When ordered Au3Sn0.5Ge0.5 (No. 25) (-2.4% biaxial strain in the (001) plane, other dimensions held) is calculated with GGA-PBEsol (remark: doubtful), the strain-induced change in total energy is 18.72 meV atom⁻¹.

When Mo3NiC2 (No. 194) is calculated with GGA-PBE, the total magnetic moment per atom is 0.0 μB/atom.